Formula, Space group, Functional, Electron effective mass [m_e]
CuScTe₂, P-4m2, DFT-LDA, 1.05
Ca₂SiSe₄, P2₁/m, GGA-PBEsol, 0.50